compound & case & theory & remark & result \\
\hline
the aqueous cleavage of the Si-O bond of Si(OH)2-O in the ring Si(OH)2O(SiH2O)3 (a cluster model of SiO2) by HF2⁻ & 3 further explicit waters, etchant at 1 mol/L, associative path & PBE0-D3(BJ)/SMD//B3LYP-D4 & this method missed its lab check; the change with temperature is unreliable & log10 of the Eyring rate per bond in s⁻¹ (80 °C, 1 mol/L of etchant) 3.8 \\
Si–O bond cleavage by aqueous OH⁻ at Si(OH)2-O in the Si(OH)2O(SiH2O)2 ring (a cluster model of strained SiO2) & 3 additional explicit water molecules, 1 M etchant, associative mechanism & LC-ωPBE-D3(BJ)/SMD//B3LYP-D4 & this method missed its lab check; the change with temperature is unreliable & log10 of the Eyring rate per bond in s⁻¹ (80 °C, 1 mol/L of etchant) 4.4 \\
the aqueous cleavage of the Si-Cl bond of Si(OSiH3)2(OH)-Cl (a cluster model of SiO2 with leftover Cl) by water & 3 further explicit waters, in pure water, associative path & ωB97M-V/C-PCM//B3LYP-D4 & this method missed its lab check; the change with temperature is unreliable & log10 of the Eyring rate per bond in s⁻¹ (80 °C, in pure water) 5.1; log10 of the Eyring rate per bond in s⁻¹ (160 °C, in pure water) 5.0 \\
aqueous cleavage of the Zn-O bond of Zn(OH)(H2O)2-OZn(OH)(H2O)2 (a cluster model of an oxide of In, Ga, Zn or Sn, such as IGZO or ITO) by Cl⁻ & 3 additional explicit water molecules, 1 M etchant, pathway in which the metal first binds the incoming group & LC-ωPBE-D3(BJ)/SMD//B3LYP-D4 & this method missed its lab check; the change with temperature is unreliable; the metal has fewer neighbors than in many solids, so may react far more easily than its film; the metal may hold too few waters; ωB97M-V's barriers on metals are below measured ones; forms with a further bridge, which can be much lower, were left out & log10 of the Eyring rate per bond in s⁻¹ (80 °C, 1 mol/L of etchant) 6.4 \\